DFT results

nickel monosilicide (space group Pnma, no. 62), brittle cleavage parallel to the (100) crystallographic plane, MnP-type structure, axes b < a < c, cut between atomic planes 0.73 Å apart, with Si outermost on both sides / r2SCAN+rVV10 on r2SCAN geometries (remark: not checked against measurements) / rigid decohesion energy (sum over both surfaces, no relaxation): 5.46 J/m² / rigid-block cohesive strength estimated at the separation of maximum traction in r2SCAN: 36.5 GPa